TiN(111), with a full layer of O in the places of the next N, and H on one O in three, band of the O-H stretch of OH bonded to three Ti (3 modes per cell) at the reacting site before the step O-H* + MoO2Cl2 → O-MoO2Cl* + HCl, 0.9 nm² cell by rev-vdW-DF2 (remark: not checked against measurements; an idealized termination) => IR band intensity per simulation cell (electric field along the surface normal) 110 km/mol
4H-SiC (space group P6$_{3}$mc, #186), interstitial Pt atom ($\mathrm{Pt_{i}}$), 4H polytype, neutral, 1e20 defects/cm³ by PBEsol (partly with r²SCAN force constants) + T-matrix and Boltzmann transport (remark: the same calculation in r2SCAN missed its lab check; from a small supercell, whose images affect the defect strongly) => in-plane (⊥ c) lattice thermal conductivity at room temperature 91.3 W m⁻¹ K⁻¹, c-axis lattice thermal conductivity κ$_{L}$ at room temperature 91.5 W m⁻¹ K⁻¹
zircon-type ZrSiO$_{4}$, complex formed by Y replacing Zr and an interstitial H atom ($\mathrm{Y_{Zr}}$–$\mathrm{H_{i}}$), charge -1, spin 1/2, about C1 symmetry, nucleus: O with 1 Si at 1.61 Å and 2 Zr at 2.16 to 2.20 Å, 2.16 Å from the atom with the most spin by PBEsol on HSE06 geometries (remark: this charge is never the stable one; the sign means little, as η is near 1) => nuclear quadrupole coupling constant of ¹⁷O -2.50 MHz
the reaction CH3CH2OH* → CH3CH2O* + H* on Ir(111) precovered with 1.9 hfac per nm², 1.61 nm² cell, hfac: hexafluoroacetylacetonate by harmonic transition-state theory on r²SCAN+rVV10//rev-vdW-DF2 (remark: the same calculation in rev-vdW-DF2 missed its lab check on clean surfaces' barriers; any barrier to entering the layer is left out) => log₁₀ of the reaction probability per gas-surface collision at 300 °C, without blocking by the layer -1.1
α-cristobalite SiO2(101) with 4.9 single silanols per nm², band of the antisymmetric Hf-N stretch of N bonded to two C and Hf (mixed with the rock of CH3 bonded to N; symmetric N-C stretch of CH3 bonded to N; one mode per cell) at the reacting site after the step La-O-H* + Hf(NMe2)4 → La-O-Hf(NMe2)3* + HNMe2 (earlier: LaCp3 binds at O-H and loses Cp as CpH, then H2O replaces the grafted group's Cp with OH, releasing CpH (twice)), 1.6 nm² cell by r²SCAN+rVV10 (remark: such values missed their lab check in r2SCAN+rVV10; other bonds also changed, which the equation doesn't show; the product may have lower forms) => harmonic vibrational frequency 540 cm^-1, harmonic wavenumber after deuteration (H → D) 480 cm^-1
Cu (space group Fm-3m, #225), step running along the [1-10] direction on the (110) facet, unreconstructed, one layer high, from the vicinal (5 5 -1) surface with terraces 8.9 Å wide by LDA on rescaled PBEsol geometries (remark: the same calculation in r2SCAN+rVV10 missed its lab check) => energy to form one repeat length of step edge 9 meV
ferroelectric TaLiO$_{3}$ (space group R3c, #161), Pt replacing Li (PtLi) by DD-RSH-CAM (remark: a further charge may be stable) => lower end of the stable charge-state range -1 e
single Cl atom on a freestanding 1H-MoS$_{2}$ monolayer with one S vacancy in the top surface, at the transition state for passing through by HSE06-D3(BJ) on r²SCAN+rVV10 geometries (remark: bonds of the sheet break open; new bonds form within the sheet; the guest pulls one of the sheet's atoms from its place) => net spin magnetisation 1 μB, maximum magnitude of an atomic moment opposed to the main moment, PAW-sphere integrated 0.22 μB, magnitude of the largest atomic moment in its PAW sphere 1.04 μB, theoretical zone-center energy gap in a periodic sheet of 80 atoms 1.10 eV
GaF3(01-12) at its fivefold site, reaction Ga* + 3 F* + 3 NH3(g) → Ga vacancy + Ga(NH2)3(g) + 3 HF(g) at a top Ga atom (originally bonded to 5 F), 2.01 nm² cell by RPBE//r²SCAN+rVV10 (remark: r2SCAN+rVV10 missed its lab check on which materials etch) => net reaction energy per atom removed 3.78 eV
α-quartz GeO$_{2}$ (space group P3$_{1}$21, #152), complex formed by N replacing O and Y replacing Ge (NO–YGe), charge 0, spin 1, about C1 symmetry by PBEsol on HSE06 geometries => sum of Ge atomic spin populations 0.01 electrons, sum of N atomic spin populations 1.78 electrons, sum of O atomic spin populations 0.21 electrons, sum of Y atomic spin populations -0.01 electrons
cubic ZnSe, Ir replacing Zn (IrZn), in the growth that favours it most, with chemical potentials relative to the elements of 0 eV for Ir and -1.08 eV for Zn by r²SCAN with HSE06 band edges (remark: the defect may not keep this charge in a larger cell; an unsure finite-size correction; not checked against measurements) => energy of formation for net charge +3 with the electron chemical potential at the VBM 1.64 eV
NH$_{2}$/NH-terminated β-Si$_{3}$N$_{4}$(0001) with 6.0 NH$_{2}$ nm⁻² and 6.0 NH nm⁻², C atom (in C4H12N2Si; bonded to 2 H and N) of the adsorbed product of the step N-SiH(NMe2)2* + H → N-SiH(NMe2)(NMeCH2)* + H2 (earlier: SiH(NMe2)3 binds at N-H and loses NMe2 as HNMe2), coverage 0.67 per nm² by HSE06 ΔSCF on r²SCAN+rVV10 geometries (remark: not checked against measurements; the product may have lower forms; less sure, as electrons probably drifted into a level that the hole pulls down; about the mean of a spin-split line) => C 1s core-level shift relative to C bonded to 3 H and N in gas-phase SiH(NMe2)3 -2.32 eV